Measurements on C (Fd-3m) find a shear modulus of 536 GPa (diamond, treated as isotropic solid), a Young's modulus of 1000 GPa (diamond), a C11 of 1076 GPa (diamond, single crystal, 298 K, adiabatic), a C12 of 125 GPa (diamond, 300 K), a C44 of 576 GPa (cubic, single crystal) and a Poisson's ratio of 0.07 (diamond, indenter). We ran GFN1-xTB (tight binding) on cubic diamond (C) and found that its shear modulus (VRH average) is 508.3 GPa, its Hill Young's modulus E_H is 1156 GPa, its elastic stiffness coefficient c11 is 1068 GPa, its elastic stiffness coefficient c12 is 261.2 GPa, its elastic stiffness coefficient c44 is 593.3 GPa and its VRH Poisson's ratio is 0.137.

When CuAu4 (No. 139) is calculated with MACE-MPA-0 (machine-learned potential), the shear modulus (VRH average) is 23.08 GPa, the Hill Young's modulus E_H is 65.45 GPa, the VRH Poisson's ratio is 0.418, the isotropic aggregate V_P is 3.129 km/s, the transverse acoustic velocity v_T in polycrystalline form is 1.175 km/s and the elastic Debye temperature θ_D is 154.6 K.

We ran MACE-MPA-0 (machine-learned potential) on Al5Cu3IrRu (No. 8) and found that its shear modulus (VRH average) is 61.34 GPa, its Hill Young's modulus E_H is 157.3 GPa, its maximum zone-centre vibrational frequency of the computational cell is 343.9 1/cm, its energy of mixing ΔE_mix (reference states: Ir2Cu3Al5 and Ru2Cu3Al5, both in space group C2/m) is 0.875 meV per atom, its VRH Poisson's ratio is 0.282 and its isotropic aggregate V_P is 5.342 km/s.

When TiNi5Cu2 (I4/mmm) is calculated with EAM (force field), the shear modulus (VRH average) is 66.06 GPa, the Hill Young's modulus E_H is 172.3 GPa, the elastic stiffness coefficient c11 is 195.2 GPa, the elastic stiffness coefficient c12 is 121.3 GPa, the elastic stiffness coefficient c13 is 123.0 GPa and the elastic stiffness coefficient c33 is 195.6 GPa.

When Mg3CdAsSe2I (P1) is calculated with PET-OMat-S (machine-learned potential), the shear modulus (VRH average) is 13.78 GPa, the Hill Young's modulus E_H is 36.54 GPa, the maximum zone-centre vibrational frequency of the computational cell is 300.2 1/cm, the energy of mixing ΔE_mix (reference states: Cd4AsSe2I and Mg4AsSe2I, both in space group I-4) is -6.196 meV per atom, the VRH Poisson's ratio is 0.326 and the isotropic aggregate V_P is 3.771 km/s.

We ran DFT-r2SCAN on Ti3SiO8 (No. 71) and found that its shear modulus (VRH average) is 132.3 GPa, its Hill Young's modulus E_H is 337.1 GPa, its VRH Poisson's ratio is 0.274, its isotropic aggregate V_P is 9.997 km/s, its transverse acoustic velocity v_T in polycrystalline form is 5.581 km/s and its elastic Debye temperature θ_D is 865.6 K.

When PbSn3Se4 (Cmmm) is calculated with DFT-PBEsol, the shear modulus (VRH average) is 30.64 GPa, the Hill Young's modulus E_H is 77.62 GPa, the VRH Poisson's ratio is 0.267, the isotropic aggregate V_P is 3.761 km/s, the transverse acoustic velocity v_T in polycrystalline form is 2.121 km/s and the elastic Debye temperature θ_D is 234.8 K.

We ran optPBE-vdW on Ti3ZrC2Se2 (No. 156) and found that its shear modulus (VRH average) is 111.1 GPa, its Hill Young's modulus E_H is 268.7 GPa, its elastic stiffness coefficient c11 is 283.2 GPa, its elastic stiffness coefficient c12 is 78.20 GPa and its elastic stiffness coefficient c13 is 90.78 GPa.

When Ir4Ta4Sr3Ba (No. 107) is calculated with PET-MAD-S 1.6 (machine-learned potential), the shear modulus (VRH average) is 31.52 GPa, the Hill Young's modulus E_H is 79.42 GPa, the maximum zone-centre vibrational frequency of the computational cell is 219.2 1/cm, the energy of mixing ΔE_mix (reference states: SrTaIr and BaTaIr, both in space group P4/nmm) is 6.954 meV per atom, the VRH Poisson's ratio is 0.260 and the isotropic aggregate V_P is 3.125 km/s.

We ran PET-OMat-S (machine-learned potential) on Mg8Ru4AlIn3 (Imm2) and found that its shear modulus (VRH average) is 28.28 GPa, its Hill Young's modulus E_H is 75.72 GPa, its maximum zone-centre vibrational frequency of the computational cell is 312.4 1/cm, its energy of mixing ΔE_mix (reference states: Mg2RuIn and Mg2RuAl, both in space group P63/mmc) is 6.236 meV per atom, its VRH Poisson's ratio is 0.339 and its isotropic aggregate V_P is 4.706 km/s.

When BaHBr2 (No. 10) is calculated with DFT-PBEsol, the shear modulus (VRH average) is 10.50 GPa, the Hill Young's modulus E_H is 28.04 GPa, the VRH Poisson's ratio is 0.335, the isotropic aggregate V_P is 3.075 km/s, the transverse acoustic velocity v_T in polycrystalline form is 1.532 km/s and the elastic Debye temperature θ_D is 169.2 K.

When Au2Ti2C (No. 166) is calculated with PET-OMAD-S (machine-learned potential), the shear modulus (VRH average) is 56.86 GPa, the Hill Young's modulus E_H is 151.8 GPa, the elastic stiffness coefficient c11 is 218.0 GPa, the elastic stiffness coefficient c12 is 106.6 GPa, the elastic stiffness coefficient c13 is 118.4 GPa and the elastic stiffness coefficient c33 is 264.3 GPa.

When NiGeO3 (R-3) is calculated with rigid-ion Morse (force field), the shear modulus (VRH average) is 97.33 GPa, the Hill Young's modulus E_H is 251.2 GPa, the elastic stiffness coefficient c11 is 394.7 GPa, the elastic stiffness coefficient c12 is 153.1 GPa, the elastic stiffness coefficient c13 is 98.47 GPa and the elastic stiffness coefficient c33 is 328.1 GPa.

We ran SevenNet-0 (machine-learned potential) on In3Au4SbO8 (No. 166) and found that its shear modulus (VRH average) is 21.54 GPa, its Hill Young's modulus E_H is 60.42 GPa, its elastic stiffness coefficient c11 is 129.7 GPa, its elastic stiffness coefficient c12 is 67.37 GPa, its elastic stiffness coefficient c13 is 88.40 GPa and its elastic stiffness coefficient c33 is 228.6 GPa.

We ran SevenNet-0 (machine-learned potential) on HgZn2S3 (R3m) and found that its shear modulus (VRH average) is 21.69 GPa, its Hill Young's modulus E_H is 57.99 GPa, its elastic stiffness coefficient c11 is 89.32 GPa, its elastic stiffness coefficient c12 is 47.16 GPa, its elastic stiffness coefficient c13 is 39.02 GPa and its elastic stiffness coefficient c33 is 104.1 GPa.

We ran DFT-PBEsol on Al4B2As3Sb3 (No. 8) and found that its shear modulus (VRH average) is 43.13 GPa, its Hill Young's modulus E_H is 108.2 GPa, its VRH Poisson's ratio is 0.254 and its H_V (empirical estimate) is 6.513 GPa.

We ran PET-OMat-S (machine-learned potential) on AlNi2Nb (No. 194) and found that its shear modulus (VRH average) is 83.29 GPa, its Hill Young's modulus E_H is 215.5 GPa, its elastic stiffness coefficient c11 is 286.4 GPa, its elastic stiffness coefficient c12 is 119.6 GPa, its elastic stiffness coefficient c13 is 106.3 GPa and its elastic stiffness coefficient c33 is 329.3 GPa.

We ran PET-OMat-S (machine-learned potential) on Mo2TaTi (No. 99) and found that its shear modulus (VRH average) is 56.91 GPa, its Hill Young's modulus E_H is 155.0 GPa, its elastic stiffness coefficient c11 is 298.4 GPa, its elastic stiffness coefficient c12 is 141.0 GPa, its elastic stiffness coefficient c13 is 142.9 GPa and its elastic stiffness coefficient c33 is 241.0 GPa.

We ran PET-OMAD-S (machine-learned potential) on SrAs2S6 (No. 162) and found that its shear modulus (VRH average) is 16.85 GPa, its Hill Young's modulus E_H is 45.37 GPa, its elastic stiffness coefficient c11 is 90.15 GPa, its elastic stiffness coefficient c12 is 53.00 GPa, its elastic stiffness coefficient c13 is 29.69 GPa and its elastic stiffness coefficient c33 is 58.26 GPa.

We ran DFT-PBEsol on Zn2CdS2Te (No. 44) and found that its shear modulus (VRH average) is 24.35 GPa, its Hill Young's modulus E_H is 64.53 GPa and its VRH Poisson's ratio is 0.325.

In the lab, Ga2MgO4 (Fd-3m) shows a C11 of 280.2 GPa (spinel, single crystal, 295 K, resonant ultrasound spectroscopy), a C12 of 148.02 GPa (spinel, single crystal, 295 K, resonant ultrasound spectroscopy) and a C44 of 129.9 GPa (spinel, single crystal, 295 K, resonant ultrasound spectroscopy). We ran DFT-HSE06 on normal spinel Ga2MgO4 and found that its shear modulus (VRH average) is 86.01 GPa, its Hill Young's modulus E_H is 224.0 GPa, its elastic stiffness coefficient c11 is 255.9 GPa, its elastic stiffness coefficient c12 is 154.8 GPa, its elastic stiffness coefficient c44 is 122.8 GPa and its VRH Poisson's ratio is 0.302.

We ran PET-MAD-S 1.6 (machine-learned potential) on Ag2Cu2AlInGa2Se4Te4 (C2) and found that its shear modulus (VRH average) is 19.47 GPa, its Hill Young's modulus E_H is 51.84 GPa, its maximum zone-centre vibrational frequency of the computational cell is 318.9 1/cm, its energy of mixing ΔE_mix (reference states: AgCuAlGaSe2Te2 and AgCuInGaSe2Te2, both in space group C2) is 3.130 meV per atom, its VRH Poisson's ratio is 0.331 and its isotropic aggregate V_P is 3.707 km/s.

When Re4USc (No. 186) is calculated with MACE-MPA-0 (machine-learned potential), the shear modulus (VRH average) is 27.82 GPa, the Hill Young's modulus E_H is 80.24 GPa, the maximum zone-centre vibrational frequency of the computational cell is 235.4 1/cm, the VRH Poisson's ratio is 0.442, the isotropic aggregate V_P is 4.109 km/s and the transverse acoustic velocity v_T in polycrystalline form is 1.323 km/s.

When Au5AgCuPd (No. 15) is calculated with PET-OMAD-S (machine-learned potential), the shear modulus (VRH average) is 32.18 GPa, the Hill Young's modulus E_H is 90.48 GPa, the maximum zone-centre vibrational frequency of the computational cell is 202.2 1/cm, the energy of mixing ΔE_mix (reference states: PdCuAu6 and PdCuAg6, both in space group I4/mmm) is -10.38 meV per atom, the VRH Poisson's ratio is 0.406 and the isotropic aggregate V_P is 3.508 km/s.

When Ag5Au4 (No. 139) is calculated with EAM (force field), the shear modulus (VRH average) is 32.65 GPa, the Hill Young's modulus E_H is 89.92 GPa, the elastic stiffness coefficient c11 is 173.0 GPa, the elastic stiffness coefficient c12 is 77.67 GPa, the elastic stiffness coefficient c13 is 111.4 GPa and the elastic stiffness coefficient c33 is 150.0 GPa.

When AgAuZr6 (No. 139) is calculated with EAM (force field), the shear modulus (VRH average) is 26.78 GPa, the Hill Young's modulus E_H is 73.81 GPa, the elastic stiffness coefficient c11 is 118.7 GPa, the elastic stiffness coefficient c12 is 88.84 GPa, the elastic stiffness coefficient c13 is 94.92 GPa and the elastic stiffness coefficient c33 is 115.3 GPa.

We ran MACE-MPA-0 (machine-learned potential) on Co4RbKSe4 (No. 65) and found that its shear modulus (VRH average) is 18.54 GPa, its Hill Young's modulus E_H is 47.00 GPa, its maximum zone-centre vibrational frequency of the computational cell is 221.1 1/cm, its energy of mixing ΔE_mix (reference states: RbCo2Se2 and KCo2Se2, both in space group I4/mmm) is 1.777 meV per atom, its VRH Poisson's ratio is 0.267 and its isotropic aggregate V_P is 3.301 km/s.

When LaCaSrBaTe4 (No. 10) is calculated with PET-OMAD-S (machine-learned potential), the shear modulus (VRH average) is 18.91 GPa, the Hill Young's modulus E_H is 48.76 GPa, the maximum zone-centre vibrational frequency of the computational cell is 173.8 1/cm, the energy of mixing ΔE_mix (reference states: Ba2CaLaTe4 and Sr2CaLaTe4, both in space group P2/m) is 3.584 meV per atom, the VRH Poisson's ratio is 0.289 and the isotropic aggregate V_P is 3.431 km/s.

When AuNiBa6 (No. 163) is calculated with MACE-MPA-0 (machine-learned potential), the shear modulus (VRH average) is 6.97 GPa, the Hill Young's modulus E_H is 17.61 GPa, the elastic stiffness coefficient c11 is 22.41 GPa, the elastic stiffness coefficient c12 is 7.94 GPa, the elastic stiffness coefficient c13 is 7.36 GPa and the elastic stiffness coefficient c33 is 21.64 GPa.

When CaSrNH (No. 74) is calculated with DFT (LDA), the shear modulus (VRH average) is 43.34 GPa, the Hill Young's modulus E_H is 104.3 GPa, the VRH Poisson's ratio is 0.203, the isotropic aggregate V_P is 5.735 km/s, the transverse acoustic velocity v_T in polycrystalline form is 3.502 km/s and the elastic Debye temperature θ_D is 449.9 K.

When AlInPSb (No. 156) is calculated with PET-OMat-S (machine-learned potential), the shear modulus (VRH average) is 21.25 GPa, the Hill Young's modulus E_H is 55.63 GPa, the elastic stiffness coefficient c11 is 71.74 GPa, the elastic stiffness coefficient c12 is 32.16 GPa, the elastic stiffness coefficient c13 is 32.85 GPa and the elastic stiffness coefficient c33 is 102.7 GPa.

When Zn5SeTe4 (I-4m2) is calculated with Stillinger-Weber (force field), the shear modulus (VRH average) is 23.70 GPa, the Hill Young's modulus E_H is 62.75 GPa, the elastic stiffness coefficient c11 is 92.90 GPa, the elastic stiffness coefficient c12 is 39.12 GPa, the elastic stiffness coefficient c13 is 46.70 GPa and the elastic stiffness coefficient c33 is 83.15 GPa.